{"formula": "Cu2SiP2", "sg": "#122", "xc": "r²SCAN", "a [Å]": 6.301, "c lattice constant [Å]": 7.867, "crystal density [g/cm3]": 4.618, "mean NN distance [Å]": 2.253}
{"formula": "Zr2NiSbP", "sg": "P63/mmc", "case": "+2.4% biaxial strain in the (0001) plane", "xc": "r²SCAN", "a [Å]": 3.933, "c lattice constant [Å]": 13.97, "crystal density [g/cm3]": 6.989, "mean NN distance [Å]": 2.619, "smallest first-neighbour distance of antimony [Å]": 2.907, "maximum first-shell bond length around antimony [Å]": 2.907}